With LDA, we obtain for sodium scandium lead oxide (NaScPb2O6) (R3, No. 146) an average electron effective mass of 0.40 m_e. Calculations on AlGa4NPAs3 (Cm, No. 8) with r²SCAN yield an average electron effective mass of 0.09 m_e. With LDA, we obtain for Rb3AuI2 (Immm) an average electron effective mass of 0.66 m_e. Calculations on Cs2Ge2O3 (R-3m, No. 166) with r²SCAN yield an average electron effective mass of 0.30 m_e. With rVV10, we obtain for Te4Sb3AsI4 (Cm) an average electron effective mass of 0.19 m_e. Calculations on indium gallium aluminum antimonide (InGa2AlSb4) (P3m1, No. 156) with r2SCAN+D3(BJ) (remark: doubtful: the gap is so narrow that the bands may be inverted) yield an average electron effective mass of 0.08 m_e. Calculations on ordered In0.8Al0.2P (Imm2, No. 44) with r2SCAN+D3(BJ) yield an average electron effective mass of 0.12 m_e. With PBEsol, we obtain for ordered Cd0.2Zn0.8S (R3m, No. 160) an average electron effective mass of 0.16 m_e. With r²SCAN, we obtain for Cu2MgGeSe4 (I-42m, No. 121) an average electron effective mass of 0.09 m_e. With r²SCAN, we obtain for BaAgPO4 (I-4, No. 82) an average electron effective mass of 0.56 m_e. Calculations on copper iridium tin sulfide (CuIrSnS4) (Imma, No. 74) with SOGGA yield an average electron effective mass of 0.42 m_e. With PBEsol, we obtain for MgB2SeS3 (Cm, No. 8) an average electron effective mass of 0.58 m_e.